Q: What does r²SCAN+rVV10 give for the reaction Ru(EtCp)2 → C14H17Ru* + H* (by C-H scission; Ru(EtCp)2 = bis(ethylcyclopentadienyl)ruthenium) at a full inhibitor layer of butylamine (bound by BuNH2 → C4H10N* + ½ H2; 2.5 per nm²), less one molecule per cell, on pristine Ru(0001) (cell footprint 1.57 nm²) (remark: an unconfirmed saddle; the inhibitors move aside, over an unknown barrier)?
A: The qB(reacting Ru, TS) from Bader charge analysis is 0.09 e, the qB(reacting C, TS) from Bader charge analysis is -0.26 e and the qB(reacting H, TS) from Bader charge analysis is -0.01 e.